DFT results

| crystal | case | functional | remark | result |
|---|---|---|---|---|
| body-centered cubic Nb | Ag substitutional ($\mathrm{Ag_{Nb}}$) | DFT (r2SCAN) | the same calculation in PBEsol missed its lab check | relaxation volume -1.1 Å3; biaxial strain coefficient of the formation energy, (110) plane, tensile strain positive 5 meV/%; formation energy change per unit tensile strain under [100] uniaxial stress 4 meV/% |
| Σ85 (760)[001] symmetric tilt grain boundary in fcc Rh | - | RPBE | not checked against measurements; a lower structure may exist; may depend on the cell's size | work of separation (W$_{sep}$) 3.53 J/m^2 |
| one Zn atom on free-standing monolayer 1H-MoS2 with one S vacancy in the upper face | where it lands from above, in a periodic sheet of 80 atoms | HSE06+rVV10 on r2SCAN+rVV10 geometries | - | highest occupied level relative to vacuum on the atom side -5.91 eV; absolute LUMO level on the vacuum scale, atom side -4.51 eV |
| the gas-phase dissociative ionization e⁻ + PN → P + N⁺ + 2 e⁻ | parent molecule: phosphorus mononitride | CCSD(T)//ωB97X-D3(BJ) | not checked against measurements | E$_{th}$ (thermochemical, 0 K) 20.57 eV |
| interstitial hydrogen in amorphous indium gallium zinc oxide (In:Ga:Zn = 1:2:1) | N = 171 atoms, sample 2 | HSE06 + transition-state theory with r2SCAN prefactors | a learned potential made the glass; the activation energy is too high, to judge by measurements | activation energy for defect diffusion (charge +1, 100–400 °C) 1.36 eV; lg(D$_0$ / cm² s⁻¹), charge state +1, Arrhenius fit over 100–400 °C -1.6 |
| interstitial H$_2$ molecule in a-InGaZnO of composition In:Ga:Zn = 1:1:2 | mean of sites neighboring voids, ε$_F$ at the CBM, chemical potential set by H$_2$ gas | hybrid DFT (HSE06) | a learned potential made the glass; not checked against measurements | energy to form the defect with net charge 0 and H$_2$ intact 0.21 eV |
| SiO2 on Si(001) under 1.5% biaxial tension | Si atom (bonded to 1 H at 1.48 Å and 3 Si at 2.35 to 2.36 Å; 1.0 Å into the Si from the interface) in a stack | r2SCAN ΔSCF on HSE06 geometries | atoms' shifts narrowly missed their lab check; one small model of the interface; the frozen core made Si's shifts 12% too large in test molecules | Si 2p chemical shift from the average binding energy in the bulk-like region of the elemental Si 0.00 eV |
| gas-phase reaction Co(dmp)3 → Co(dmp)2 + dmp | dmp: 3-dimethylaminopropyl | a collision-limit estimate on ωB97M-V//PBE0-D3(BJ) | not checked against measurements; a ground state's spin is unsure; at the collision or kT/h limit | log10(k∞,max/s⁻¹) at 400 °C 13.1 |
| O vacancy near the (11$\bar{2}$0)-oriented 4H-SiC/SiO$_2$ interface | 0.0 Å into the amorphous SiO2 from interface 1, total charge 0, reaction: Si-Si + H2 → Si-H + H-Si | hybrid DFT (HSE06) | one path at one site in one model; may include a change elsewhere in the stack; not checked against measurements | reverse activation energy 1.86 eV |
| B–Ar pair (neutral atoms, isolated) | lowest-energy state found, zero impact parameter, as a function of c.m. collision energy | scalar-relativistic PBE0 | not checked against measurements | distance of closest approach at 1 eV 1.924 Å; distance of closest approach at 3 eV 1.561 Å; distance of closest approach at 10 eV 1.237 Å; distance of closest approach at 30 eV 0.992 Å; distance of closest approach at 100 eV 0.731 Å; distance of closest approach at 300 eV 0.4824 Å |
| wurtzite-structured Al$_{0.67}$Sc$_{0.33}$N(0001) thin film with tungsten-terminated WN(0001) top and bottom electrodes shorted together | 8 cation layers, cation-ordered alloy with the minority species in zigzag chains, NiAs-structured WN strained into lattice match with the film, sharp-interface monodomain model | HSE06 band edges on the r2SCAN+rVV10 line-up | this method missed its lab check | electron Schottky barrier height with polarization pointing away from the interface 0.94 eV; electron barrier Φ$_e$ at the interface with positive bound polarization charge 1.88 eV; hole Schottky barrier height with polarization pointing away from the interface 3.33 eV; hole barrier Φ$_h$ at the interface with positive bound polarization charge 2.39 eV |
| clean silver (111) surface | ordered monolayer of the phosphonic acid C4H11O3P (R-PO(OH)2 → RPO3H* + ½ H2, R = butyl), surface density 3.97 molecules per nm², 2 in each cell | rev-vdW-DF2 | this kind of calculation missed its lab check; such tilts were far too large | average chain tilt angle with respect to the surface normal 42.5 deg |